Computed values

crystal  symmetry  system  method  remark  surface formation energy [J m⁻²]
W<sub>4</sub>Mo  I4/m, no. 87  (231) face  r2SCAN meta-GGA  -  3.76
Sc3Co4Pd2In3  I4/mmm  (114) surface  r2SCAN meta-GGA  -  1.64
Li<sub>6</sub>Tc<sub>3</sub>N<sub>6</sub>HF<sub>2</sub>  P6<sub>3</sub>/mcm, no. 193  (0001) face  r2SCAN meta-GGA  -  0.04
TcNi<sub>2</sub>B<sub>2</sub>  Pmmn, no. 59  (001) face, NM calculation  r2SCAN meta-GGA  -  2.34
Nb3VBe4B4  P-6m2  (0001) surface  r2SCAN meta-GGA  -  3.76
V<sub>3</sub>Tc<sub>4</sub>Mn  Im-3m, no. 229  (110) face  r2SCAN+rVV10  -  3.32
Ti<sub>5</sub>Mn<sub>2</sub>Pd<sub>3</sub>  R-3m, no. 166  (10-10) face  r2SCAN meta-GGA  perhaps lowered by a distortion  1.68
MnTh<sub>2</sub>N<sub>3</sub>  Immm, no. 71  (015) face  r2SCAN meta-GGA  -  1.43
TiSi<sub>7</sub>C<sub>8</sub>  P3m1, no. 156  (10-10) face  r2SCAN meta-GGA  -  2.33
BiSbCl<sub>8</sub>  Pnma, no. 62  (001) face  r2SCAN+rVV10  -  0.10
CoTe  P6<sub>3</sub>/mmc, no. 194  (10-11) face  r2SCAN meta-GGA  -  0.47
1T-ZrS<sub>2</sub>  P-3m1, no. 164  (0001) face  r2SCAN+rVV10  -  0.16